DFT results

- NiSi in Pnma, random substitution of silicon by indium, c = 12.0/100 per lattice site, or 24% relative to Si sites only: DFT (PBEsol) (remark: a cell changed shape, which a film might not allow) minimum interatomic distance r_min for In-In pairs 2.82 Å, closest In···Si contact 2.68 Å, closest In···Ni contact 2.41 Å, minimum interatomic distance r_min for Si-Si pairs 2.46 Å, closest Si···Ni contact 2.17 Å, minimum interatomic distance r_min for Ni-Ni pairs 2.40 Å